Task: estimate the DFT-PBEsol result for Cu3Ni2(110) in No. 139 (d_slab = 7.0 Å).
Answer: mean NN distance 2.429 Å, separation of the film's two opposite outermost atomic planes 5.286 Å and minimum interatomic distance 2.407 Å

Q: What does MEAM (force field) give for Cu3Co in No. 221?
A: The bulk elastic modulus is 152 GPa.

Q: What does DFT-PBE give for ZrSiO4(110) in No. 216 (d_slab = 5.8 Å)?
A: The calculated band gap is 1.09 eV.
Experimentally, bulk ZrSiO4 (phase not stated) has a band gap of 6.5 eV.

Task: estimate the DFT-PBE result for Cd4MgS4Te in No. 119.
Answer: elastic stiffness coefficient c33 58.16 GPa, elastic stiffness coefficient c44 22.60 GPa, polycrystalline Poisson's ratio ν (Hill average) 0.350, longitudinal wave velocity of the polycrystalline aggregate 4.009 km/s, polycrystalline shear wave velocity 1.924 km/s and Debye temperature (elastic) 214.1 K

Task: estimate the MACE-MPA-0+D3(BJ) (machine-learned potential) result for HfZrO4 in Pc.
Answer: mixing enthalpy with respect to Pca21 HfO2 and Pca21 ZrO2 2.353 meV/atom

Task: estimate the PET-OMAD-S (machine-learned potential) result for Zr3C2(0001) in No. 167 (d_slab = 10.7 Å).
Answer: specific surface energy 0.64 J/m2

Task: estimate the EAM (force field) result for AlCuAg2 in No. 156.
Answer: elastic stiffness coefficient c44 28.21 GPa

Q: What does DFT-PBE give for CuScTe2 in No. 156?
A: The mean atomic volume is 26.4 Å3/atom.

Task: estimate the DFT (LDA) result for SiWO4(100) in No. 65 (d_slab = 9.5 Å).
Answer: work function φ 5.72 eV

Q: What does MACE-MPA-0 (machine-learned potential) give for HfZr3Si4 in Pm?
A: The mean atomic volume is 17.4 Å3/atom.

Task: estimate the DFT-r2SCAN result for Zn on the Si site (site 4 of 4) in Pt3IrSi4 in No. 6 (1 of 16 replaced) (remark: doubtful: it includes the strain energy of another functional's geometry).
Answer: substitution energy 0.19 eV

Q: What does DFT-r2SCAN give for a neutral C interstitial in MgAl3B8 in Pmmm (48-atom cell, from the pure elements)?
A: The E_f is 3.42 eV.

Q: What does DFT-r2SCAN give for the (110) surface of chalcopyrite MgSnAs2 in I-42d (10.8 Å film)?
A: The specific surface energy is 0.67 J/m2.

Q: What does DFT-PBEsol give for the (110) surface of AlN in F-43m (10.8 Å film)?
A: The calculated band gap is 2.57 eV.
In experiments on bulk AlN (zincblende, F-43m), the band gap is 5.4 eV (indirect).

Q: What does rev-vdW-DF2 give for a 2D sheet of tungstenite (WS2) in No. 194 (layer count 5)?
A: The calculated direct gap Eg,dir is 1.820 eV.
In the lab, bulk WS2 (P63/mmc) shows a smallest direct gap of 1.98 eV (300 K, A exciton transition energy, exciton binding not added).

Task: estimate the DFT (LDA) result for Ga on the Si site in FeSi-type RuSi (1 of 16 replaced) (remark: doubtful: it includes the strain energy of another functional's geometry).
Answer: substitution energy 0.79 eV